According to r²SCAN, La₄GeSb (P2₁/m) has a number of 4p electrons per germanium atom in filled states of 3.0, an occupied Ge 4p band center relative to the Fermi level of -1.55 eV, a number of 5s electrons per antimony atom in filled states of 1.5, an occupied Sb 5s band center relative to the Fermi level of -9.21 eV, a number of 5p electrons per antimony atom in filled states of 3.7 and an occupied Sb 5p band center relative to the Fermi level of -2.49 eV.
According to r²SCAN, Ni₂LaGeN (Cmcm) has a number of 4s electrons per germanium atom in filled states of 1.4, an occupied Ge 4s band center relative to the Fermi level of -9.28 eV, a number of 4p electrons per germanium atom in filled states of 3.0, an occupied Ge 4p band center relative to the Fermi level of -3.47 eV, a number of 2p electrons per nitrogen atom in filled states of 4.0 and an occupied N 2p band center relative to the Fermi level of -3.32 eV.
At the r2SCAN+rVV10 level, C₁₇H₂₀ClN (P2₁) shows a calculated electronic band gap of 3.8 eV.
According to r2SCAN+rVV10, vacancy-ordered double perovskite rubidium hexaiodopalladate(IV) has a heat of formation of -0.9 eV per atom.
At the r2SCAN+rVV10 level, ScY₃Ba₃Se₈ (R-3m) shows a ratio of absorption cross-section to particle volume for a small sphere suspended in water at wavelengths of 400 to 700 nm of 1.9 μm²/μm³ and a ratio of absorption cross-section to particle volume for a small sphere suspended in water at wavelengths of 700 to 1350 nm of 19 μm²/μm³.
According to r²SCAN, HfTh₈S₁₇ (C2/m) has a DOS(EF) of 0.26 per eV per atom.
According to r²SCAN, RbVOF4 (P21/c) has an electron effective mass mn* (density of states) of 47 m₀, a CB effective density of states at 300 K of 8.2e+21 cm^-3, an energy separation between the two lowest conduction bands of 0.00 eV, an effective mass of a hole (m*h) of 8.1 m₀, a hole density-of-states effective mass of 11 m₀ and a 300 K effective density of valence-band states NV of 8.6e+20 cm^-3.
At the r²SCAN level, InNiCoTi (F-43m) shows a Js of 0.41 T and a spin polarisation at the Fermi level of 69 %.